First-principles data

Compound; System; Method; Remark; Result
substitutional Cl on the Sc sublattice at the Σ3 (112)/[1-10] STGB in L1_2 Al3Sc; area per solute atom of 1.64 nm²; DFT-PBEsol; not checked against measurements; E_seg at the most stable segregation site, relative to a substitutional site in bulk Al3Sc (negative if bound) -1.60 eV
Si substituting for Al at the coincidence interface of Al3Sc(111) with Ti-terminated TiN(111); one solute atom per 0.87 nm², matched at 1:4 surface cells, rotated by 0°, TiN strained by -3.4% and -3.4%; DFT (r2SCAN); "not checked against measurements; an idealized interface, with no sites tried inside the TiN"; E_seg at the most stable segregation site, relative to a substitutional site in bulk Al3Sc (negative if bound) -0.37 eV
Si substituting for Al at the coincidence interface of Al3Sc(111) with O-terminated α-quartz SiO2(0001); substituting for Al 1.2 Å from the interface plane, one solute atom per 0.87 nm², matched at 3:4 surface cells, rotated by 30°, SiO2 strained by 1.7% and 1.7%; DFT (r2SCAN); "not checked against measurements; an idealized interface, with no sites tried inside the SiO2; the partner has distorted; a lower structure may exist"; segregation energy relative to a substitutional site in bulk Al3Sc (negative = favorable segregation) -0.68 eV
Cl substituting for Al at the coincidence interface of Al3Sc(111) with Ta-terminated WC-type TaN(0001); one solute atom per 0.87 nm², matched at 1:4 surface cells, rotated by 0°, TaN strained by -1.6% and -1.6%; DFT (r2SCAN); "not checked against measurements; an idealized interface, with no sites tried inside the TaN"; E_seg at the most stable segregation site, relative to a substitutional site in bulk Al3Sc (negative if bound) -0.42 eV
S substituting for Sc at the coincidence interface of Al3Sc(111) with Ru(0001); substituting for Sc 1.9 Å from the interface plane, one solute atom per 0.87 nm², matched at 3:13 surface cells, rotated by 16.1°, Ru strained by 2.7% and 2.7%; DFT (r2SCAN); "not checked against measurements; an idealized interface, with no sites tried inside the Ru; the solute relaxes over 1 Å off that site"; segregation energy relative to a substitutional site in bulk Al3Sc (negative = favorable segregation) -1.11 eV